When the Ga PKA in ordered In0.5Ga0.5As (CuAu-type ordered zinc blende, 4-fold As coordination, 144-atom cell, T = 0 K, PKA direction [-0.75 1 0.93] at 65° to the closest bond, passing 2.0 Å from the In atom 3.6 Å ahead, one MD run, PKA energy 8.29 eV) is calculated with r2SCAN molecular dynamics, the distance between the recoiling atom and its original site 58.42 fs into the recoil is 2.36 angstrom, the distance between the recoiling atom and its original site 89.14 fs into the recoil is 3.11 angstrom, the distance between the recoiling atom and its original site 135.65 fs into the recoil is 3.84 angstrom, the distance between the recoiling atom and its original site 195.65 fs into the recoil is 4.51 angstrom, the distance between the recoiling atom and its original site 293.15 fs into the recoil is 4.79 angstrom and the distance between the recoiling atom and its original site 435.65 fs into the recoil is 4.99 angstrom.